We ran PBE on Ti3CN2 [P-3m1] and found that its lowest ω_opt(Γ) (< 0 if imaginary) is 168.0 cm^-1.
We ran PET-OMAD-S+D3(BJ) (machine-learned potential) on Cd₂AsI [P3m1] and found that its lowest ω_opt(Γ) (< 0 if imaginary) is 36.02 cm^-1.
When Ni₃Sn₂Sb₂ [C2/m] is calculated with SevenNet-0 (machine-learned potential), the lowest ω_opt(Γ) (< 0 if imaginary) is 61.26 cm^-1.
We ran MACE-MPA-0 (machine-learned potential) on NbSi₂C₃ [P3m1] and found that its lowest ω_opt(Γ) (< 0 if imaginary) is 120.8 cm^-1.
We ran PET-MAD-S 1.6+D3(BJ) (machine-learned potential) on ordered Cs₀.₅K₀.₅F [P4/mmm] and found that its lowest ω_opt(Γ) (< 0 if imaginary) is -49.08 cm^-1.
When Co₂Cu₂Al [I4/mmm] is calculated with EAM (force field), the lowest ω_opt(Γ) (< 0 if imaginary) is 134.7 cm^-1.
When MoCoSi [F-43m] is calculated with SevenNet-0 (machine-learned potential), the lowest ω_opt(Γ) (< 0 if imaginary) is 140.3 cm^-1.
When Cd2Hg3SeTe4 [Imm2] is calculated with MACE-MPA-0 (machine-learned potential), the lowest ω_opt(Γ) (< 0 if imaginary) is 21.71 cm^-1.
We ran PET-MAD-S 1.6 (machine-learned potential) on ordered Hf₀.₈Ti₀.₂C [C2/m] and found that its lowest ω_opt(Γ) (< 0 if imaginary) is 120.9 cm^-1.
When Sn₂Ge₂SeTe₃ [Cm] is calculated with PET-OMat-S (machine-learned potential), the lowest ω_opt(Γ) (< 0 if imaginary) is 41.13 cm^-1.
We ran SevenNet-l3i5 (machine-learned potential) on ScNbC₂ [R-3m] and found that its lowest ω_opt(Γ) (< 0 if imaginary) is 165.7 cm^-1.
We ran PBEsol on FeCu4Al5 [P4/mmm] and found that its lowest ω_opt(Γ) (< 0 if imaginary) is 84.75 cm^-1.